First-principles data

crystal & space group & case & method & remark & highest Γ-point phonon frequency [cm⁻¹] \\
\hline
Mg2BiSbO6 & R-3 & - & r²SCAN & without LO-TO splitting & 664 \\
Co$_2$LiSi & Fm$\bar{3}$m & - & r²SCAN & without LO-TO splitting & 554 \\
MgSiZn & F$\bar{4}$3m & - & PET-OMAD-S (machine-learned potential) & without LO-TO splitting & 248 \\
LaTi2Zn & P4mm & - & GGA-PBEsol & without LO-TO splitting & 264 \\
CaNa$_2$SSnTe$_3$ & Cm & - & GGA-PBEsol & without LO-TO splitting & 313 \\
CsCuSe & Cmcm & +2.4% uniaxial strain along [100], other dimensions held & GGA-PBEsol & without LO-TO splitting & 338 \\
Cs3SO4Cl & P-43m & - & r²SCAN & without LO-TO splitting & 1051 \\
Hg$_3$SeTe$_3$Zn & Pmm2 & +2.4% biaxial strain in the (001) plane & PET-OMAD-S (machine-learned potential) & without LO-TO splitting & 177 \\